{"formula": "cyclo[C(CH2CH3)CH2CHCHCHCH] adsorbed on Ru(10-11)", "xc": "RPBE//rev-vdW-DF2", "remark": "the same calculation in rev-vdW-DF2 missed its lab check", "E_form using CH4 gas and H2 gas as references [eV]": 8.04}
{"formula": "CH2CHCHCHO adsorbed on Ir(211)", "xc": "r2SCAN+rVV10//rev-vdW-DF2", "remark": "the same calculation in rev-vdW-DF2 missed its lab check", "formation energy E_f with respect to gaseous CH4, H2O and H2 [eV]": 2.25}
{"formula": "CH3NHC/Mo(110) adsorption system", "xc": "RPBE//rev-vdW-DF2", "remark": "the same calculation in rev-vdW-DF2 missed its lab check", "formation energy E_f with respect to gaseous CH4, NH3 and H2 [eV]": 2.18}
{"formula": "adsorbed NH2 on tetragonal MoSi2(112) (Si termination, Si precoverage 16.9 nm⁻²)", "case": "cell cross-section 1.24 nm^2", "xc": "rev-vdW-DF2", "remark": "this method missed its lab check on clean surfaces; the surface itself rearranges; the layer rearranges into a lower form than its reference; the layer has a lower arrangement that the search missed", "E_form using NH3 gas and H2 gas as references [eV]": -1.03, "ΔE_ads relative to the clean surface (positive = weaker adsorption) [eV]": -0.03}